B2GP-PLYP-D3(BJ)//ωB97X-D3(BJ) gives the splitting of a free MoOFCl molecule into neutral MoFCl and O fragments (remark: not checked against measurements) a BDE at 0 K of 6.93 eV.
scalar-relativistic Hartree-Fock predicts that an isolated neutral Ne–La atom pair (lowest state found, impact parameter b = 0, vs. Ecm) (remark: not checked against measurements) has a closest-approach distance at 1000 eV of 0.510 Å and a closest-approach distance at 3000 eV of 0.3408 Å.
RPBE//rev-vdW-DF2 gives AlH(CH₃)₂I on the Al-terminated (110) surface of Al₃Ta (remark: the same calculation in rev-vdW-DF2 missed its lab check) a formation energy (reference phases: Al(s), CH₄(g), HI(g), H₂(g)) of -0.45 eV.
PBE0-D3(BJ) gives the gas-phase reaction AlHBr2 → AlHBr + Br an Al-Br bond distance to the departing ligand in the reactant complex of 2.237 Å, a total Wiberg-Mayer bond index to the leaving ligand of 1.04, a relaxed force constant of the bond that breaks of 220 N/m, a q_Bader(LG), reactant (LG = leaving group) of -0.79 e and a vertical bond dissociation energy, electronic energy only of 431 kJ/mol.
DD-PBE0 gives one added water molecule (whole or as two hydroxyls) in amorphous In-Zn oxide (In:Zn = 2:1) (at a site beside a void where it rests at charge 0 as two hydroxyls, with O bonded to In at 2.19 Å, In at 2.22 Å, In at 2.29 Å, and O bonded to In at 2.14 Å, In at 2.22 Å, In at 2.50 Å) (remark: a learned potential made the glass; not checked against measurements, and a related check on crystals missed; one site in one model) an energy change on splitting the molecule into two hydroxyl groups of -0.32 eV.
ωB97M-V//ωB97X-D3(BJ) gives the gas-phase dissociation ZrCl2(NMe2)⁺ → ZrCl(NMe2) + Cl⁺ (remark: not checked against measurements; a ground state's spin is unsure) a 0 K dissociation energy of 11.65 eV.
HISS predicts that a doubly H-occupied O vacancy in amorphous gallium zinc oxide (Ga/Zn = 1/1) (averaged across sites) (remark: a learned potential made the glass; not checked against measurements) has a reaction energy per H atom for vacancy filling by H₂ gas (negative if favourable), vacancy charge 0 empty and 0 filled, EF at the conduction band minimum of 0.02 eV and a reaction energy per H atom for vacancy filling by H₂ gas (negative if favourable), vacancy charge +2 empty and 0 filled, EF at the conduction band minimum of -0.94 eV.
HSE06 on r2SCAN geometries gives an O atom (bonded to 1 In, 1 Ga and 2 Zn; 1.99 Å from the defect) at an O vacancy (charge +2; the missing O was bonded to 2 In, 1 Ga and 1 Zn; nearest metals Zn at 2.0 Å, Ga at 2.4 Å, In at 2.4 Å, In at 2.4 Å and Zn at 3.2 Å) in In-Ga-Zn oxide (amorphous, 2:1:2 metal atomic ratio) (remark: such values missed their lab check; a learned potential made the glass; includes a lasting rearrangement of the glass) a ¹⁷O QCC (C_Q) of -2.17 MHz.
rev-vdW-DF2 predicts that the dissociation of adsorbed SiI into adsorbed I and Si on Mo(321) (remark: this method missed its lab check; the saddle is mainly another motion than the bond's breaking) has an activation barrier relative to the adsorbed reactant of 0.10 eV.
r2SCAN gives O vacancy in a-InGaZnO₄ (quench rate 270 K/ps) (S8 (168-atom structural model)) (remark: a learned potential made the glass; not checked against measurements) a mean relative energy of all O-site configurations, each locally relaxed only, vs. the lowest-energy structure found, charge +2 of 1.35 eV and an energy standard deviation over every O site, q = +2, local relaxation only of 0.70 eV.
rev-vdW-DF2 predicts that H₂O₂ adsorbed on the Ni(111) surface has a shortest O–Ni bond length between adsorbate and surface of 2.06 Å, a r_max(O–H), adsorbate-internal bonds of 0.99 Å and an O–O bond length in the adsorbate of 1.50 Å.
r2SCAN+rVV10 gives iPrOH adsorbed on bare W(110) (0.88 intact molecules per nm²) a shortest bond from adsorbate O to surface W of 2.17 Å, a largest change in C-O bond length on adsorption of 0.038 Å and a largest C-C bond length change, adsorbed minus free molecule of -0.010 Å.
HSE06 gives Mo on Hf's site in monoclinic HfO2 [P21/c] (net spin 1 μB at charge -3 and 0 μB at charge -4, in a metastable form at charge -3) (remark: one charge is never the lowest (negative U); such values missed their lab check) a Franck–Condon shift dFC in charge state -3, from the geometry of charge state -4 of 0.93 eV, a Huang–Rhys factor S for relaxation in charge state -3 from the geometry of charge state -4 of 29, an effective vibrational quantum ħΩ at charge -3 along the generalized coordinate Q between charge states -3 and -4 of 26 meV, a Franck–Condon shift dFC in charge state -4, from the geometry of charge state -3 of 0.88 eV, a Huang–Rhys factor S for relaxation in charge state -4 from the geometry of charge state -3 of 25 and an effective vibrational quantum ħΩ at charge -4 along the generalized coordinate Q between charge states -3 and -4 of 27 meV.
HSE06 predicts that a Ga–P defect pair (Ga_Si–P_Si) in alpha-quartz silica [P3₂21, #154] (charge -1, spin 1/2, about C1 symmetry, nucleus: O with 1 Si at 1.61 Å and 1 P at 1.70 Å, 1.7 Å from the atom with the most spin) (remark: this charge is never the stable one) has a smallest-magnitude principal value of the ¹⁷O hyperfine tensor of -128 MHz, a ¹⁷O A-tensor eigenvalue of intermediate magnitude of -130 MHz, a principal component of A(¹⁷O) with the largest absolute value of -212 MHz and an A_iso^core(¹⁷O) of 20.4 MHz.
CCSD(T)//ωB97X-D3(BJ) gives electron-impact dissociative attachment of ClO₃F gas forming ClO₃ and F⁻ (remark: not checked against measurements) a minimum energy thermochemically required for the reaction at 0 K of -0.63 eV.
r2SCAN predicts that Ga-site Ag (Ag_Ga) in β-gallium oxide (Ga site in a shell of 6 O, mean radius 2.00 Å, charge states -1 and -2 with net moments of 1 μB and 0 μB respectively) (remark: this method missed its lab check) has a (-1/-2) charge transition level above the VBM of 2.69 eV and a (-1/-2) charge transition level below the CBM of 0.33 eV.
rev-vdW-DF2 gives the reaction cyclo[CH(SiH3)CHCHCHCH]* → cyclo[CH(SiH2)CHCHCHCH]* + H* on Sc/Si-terminated ScSi(010) (axes c < a < b) (remark: this method missed its lab check; the program warned about an electronic state) an activation barrier relative to the adsorbed reactant of 0.31 eV and an apparent activation barrier, referenced to the gas-phase reactant of -1.86 eV.
PBEsol predicts that the rutile modification of TiO₂ ((111) film at +2% biaxial strain, space group C2, the ideal rutile cell's axes a ≤ b, single domain at 0 K and fixed strain) (remark: the same calculation in r2SCAN+rVV10 missed its lab check; functionals give different space groups; undoped rutile TiO2 comes out much too soft) has an avg. static dielectric constant κ of 334, an out-of-plane ε(0) of 258, a static k-value in the a direction of 191, a static permittivity in the b direction of 191 and a c-axis static κ of 620.
a collision-limit estimate on r2SCAN-D4//PBE0-D3(BJ) predicts that the gas-phase reaction NbF4Br → NbF4 + Br (remark: not checked against measurements) has a log10 of the upper-bound first-order rate constant (s⁻¹) in the high-pressure limit at 200 °C of -17.4, a log10 of the upper-bound first-order rate constant (s⁻¹) in the high-pressure limit at 300 °C of -11.4 and a log10 of the upper-bound first-order rate constant (s⁻¹) in the high-pressure limit at 400 °C of -7.2.
r2SCAN+rVV10 gives MoO2Br2 adsorbed on a-Si₃N₄ slab terminated by NH₂ (4.3 nm⁻²) and NH (4.3 nm⁻²) (supercell area of 1.16 nm²) (remark: not checked against measurements; one patch of a glass that a learned potential made; the slab has a lower form) an E_ads of the molecule (negative = bound) of -1.52 eV.
transition-state theory on optB88-vdW//r2SCAN+rVV10 predicts that the reaction O-H* + Ru(EtCp)2 → O-Ru(EtCp)* + EtCpH (Ru(EtCp)2 = bis(ethylcyclopentadienyl)ruthenium) on O-covered TiN(111) (1 ML O in the sites the next N layer would occupy), 1/3 of the O carrying H (0.93 nm² surface unit cell, gas-phase pressure of 10 Pa) (remark: r2SCAN+rVV10 missed its lab check on sticking probabilities; a higher saddle may lie on the way; crowded by its periodic images; the path was followed in a higher electronic state; the saddle covers only part of the step) has a log10 of the net turnover frequency in s⁻¹ at 150 °C, neglecting competing reactions of -10.4, a log10 of the net turnover frequency in s⁻¹ at 250 °C, neglecting competing reactions of -6.8, a log10 of the net turnover frequency in s⁻¹ at 350 °C, neglecting competing reactions of -5.7 and a log10 of the net turnover frequency in s⁻¹ at 450 °C, neglecting competing reactions of -5.0.
HSE06 on r2SCAN geometries predicts that a Ga atom (neighbours O at 1.82, 1.85, 1.87 and 1.87 Å; nearest metal Ga at 3.02 Å; 4.5 Å from the defect) at an O vacancy holding one H (charge 0; as H on metal; the missing O was bonded to 2 Ga and 1 Zn; nearest metals Ga at 1.8 Å, Zn at 2.0 Å, Ga at 2.2 Å, Ga at 2.6 Å and Ga at 2.8 Å) in amorphous Ga-Zn oxide (Ga:Zn = 5:1) (remark: not checked against measurements; a learned potential made the glass; this method's Ga and In couplings were 30 to 70% too small in two measured radicals; the isotropic part lacks core polarization; this form is never the stable one in HSE06) has an isotropic hyperfine coupling a_iso of gallium-69 of 71.6 MHz, a ⁶⁹Ga hyperfine tensor eigenvalue closest to zero of 69.3 MHz, a principal value of A(⁶⁹Ga) with the second-largest magnitude of 69.4 MHz and a ⁶⁹Ga hyperfine coupling Azz (largest-magnitude principal value) of 76.2 MHz.
transition-state theory on rev-vdW-DF2//r2SCAN+rVV10 (no better than guessing on published processes) predicts that the initial uptake of bis(ethylcyclopentadienyl)ruthenium after the inhibitor butylphosphonic acid (100 Pa; a layer with a one-molecule gap in each cell wherever it stays, which leaves SiOCH with none) on amorphous WO3 with 4.1 OH per nm² (a model of tungsten's native oxide) versus methylated amorphous SiO2 (a model of SiOCH), with 2.8 Si-CH3 and 1.4 OH per nm² (precursor at 10 Pa) (remark: this method missed its lab check on sticking probabilities; first steps on ideal surfaces, not a film's selectivity; one patch of a glass that a learned potential made; the slab may have a lower form; this approach missed its lab check on selectivity; uptake on SiOCH may be too high; uptake on oxidised W is rough) has a log10 of the uptake rate on oxidised W over that on SiOCH at 250 °C of 12.0 and a log10 of the uptake rate on oxidised W over that on SiOCH at 350 °C of 9.5.
rev-vdW-DF2 gives the transition state for diffusion of B into the Al-terminated θ-CuAl2(001) surface (1.4 B atoms/nm², between its most stable site up to 2.15 Å deep and that 2.15 to 4.3 Å deep) a smaller of the two boron normal-mode frequencies transverse to the reaction path with the host immobilized of 401 cm⁻¹ and a frequency ν of the stiffer of the two B vibrations perpendicular to the diffusion path, host held fixed of 604 cm⁻¹.
PBEsol on r2SCAN geometries gives slip by 1/3[11-20] on (0001) in MoC [P-6m2] (remark: not checked against measurements) a γ_usf with in-plane atomic positions held fixed and relaxation along the plane normal of 3924 mJ/m².
r2SCAN-D4//ωB97X-D3(BJ) gives the formation of RuO(N(CH₃)₂)F₃ and SiH₃F from RuOF₄ and SiH₃N(CH₃)₂ by gas-phase ligand exchange (remark: not checked against measurements) a singlet TS enthalpy relative to isolated reactants (T = 298 K) of -103.6 kJ/mol.
LDA gives P42/nmc tetragonal HfO₂ containing 6.25% lanthanum and 6.25% tantalum on the metal sites (epitaxially strained to the (001) plane of the polar phase at -2% biaxial strain, in its own lowest-energy orientation, single Hf₂₈La₂Ta₂O₆₄ SQS) (remark: not checked against measurements; the tetragonal cell is distorted, and is tetragonal only on average) an average high-frequency dielectric constant ε∞ of 5.18.
r2SCAN gives a Ga atom (bonded to 5 O; to 4 O without the defect; 1.94 Å from the defect) at an O vacancy (charge +2; the missing O was bonded to 3 In and 1 Ga; nearest metals Ga at 1.9 Å, In at 2.3 Å, In at 2.5 Å, In at 2.5 Å and In at 3.4 Å) in amorphous In-Ga-O with In:Ga = 3:1 (remark: such values missed their lab check; a learned potential made the glass; includes a lasting rearrangement of the glass) a C_Q (e²qQ/h) of ⁷¹Ga of 21.8 MHz and a quadrupolar asymmetry of 0.27.
HSE06 on r2SCAN geometries gives an O atom (bonded to 1 Ga and 2 Zn; to 1 Ga and 3 Zn without the defect; 2.60 Å from the defect) at interstitial H (charge +1; as a hydroxyl; nearest metals Zn at 2.4 Å, Zn at 2.5 Å, Zn at 2.6 Å, Zn at 2.8 Å and Zn at 2.9 Å) in In-Ga-Zn oxide (amorphous, 1:3:6 metal atomic ratio) (remark: such values missed their lab check; a learned potential made the glass; includes a lasting rearrangement of the glass) a ¹⁷O QCC (C_Q) of 5.44 MHz.
RPA on r2SCAN's orbitals predicts that an extra Cu atom in amorphous TiO2 (charge +1, mean over cells) (remark: not checked against measurements; a learned potential made the glass; from 1 of 3 cells) has a barrier change versus r2SCAN for 10 Å migration from the most stable site of 0.20 eV.
HSE06 + Boltzmann transport with a constant mean free path predicts that CaIrSi₃ [I4mm, #107] (r2SCAN-relaxed structure) (remark: not checked against measurements) has a transverse orbital magnetoresistance Δρ/ρ at Bλ = 100 T nm (averaged over three axes) of 1.3 %, a transverse orbital magnetoresistance Δρ/ρ at Bλ = 1000 T nm (averaged over three axes) of 32 %, an orbital contribution to the longitudinal magnetoresistance at Bλ = 100 T nm, averaged over x, y and z of 0.43 % and an orbital contribution to the longitudinal magnetoresistance at Bλ = 1000 T nm, averaged over x, y and z of 13 %.
r2SCAN on r2SCAN+rVV10 geometries gives a C atom (bonded to 3 H and N; one of 6 alike) of intact adsorbed SiH(NMe2)3 on a-Al₂O₃ (7.2 F/nm²) (0.90 nm⁻² coverage) (remark: one small patch, and a learned potential made the glass; the surface is metastable, as it has a lower form) a C Bader charge (ground state) of 0.41 e, a q_Bader(C) with the core hole (hole charge included) of -0.74 e, a ΔN_Bader of the adsorbate (core-hole state minus ground state, overestimates charge transfer) of 0.07 and a spread of the C 1s initial-state shifts across like atoms (highest minus lowest) of 0.49 eV.